MgCr5Te8 (F-43m)
functional: PBEsol
remark: doubtful
largest spin moment on one atom: 3.483 μB

TaV5Nb (P-1), at p = 5 GPa
functional: r2SCAN
volume: 14.3 Å³ per atom

ErFeGa5 (P4/mmm)
functional: PBEsol
density: 8.249 g/cm³
mean distance to the nearest neighbour: 2.577 Å
lattice constant a: 4.157 Å
lattice constant c: 6.660 Å
mean distance from the Er site to its 14 nearest neighbours: 2.986 Å

Cr3Au (Pm-3n), fixed V3Au cell
functional: PET-OMat-S (machine-learned potential)
longitudinal speed of sound in a polycrystal: 4.778 km/s
transverse speed of sound in a polycrystal: 2.048 km/s
elastic Debye temperature: 282.8 K

ZrNbSiGe (Pmmm), ε_biax = +1% in the (100) plane
functional: PET-OMat-S (machine-learned potential)
volume: 17.9 Å³ per atom

Pb2CdSn2S5 (R-3m)
functional: WC
theoretical smallest direct gap: 0.269 eV

Ge4SSeTe2 (C2/m)
functional: SevenNet-0 (machine-learned potential)
bulk modulus: 60 GPa

BaGe3Te4 (Pm)
functional: r2SCAN
energy of formation: -0.50 eV per atom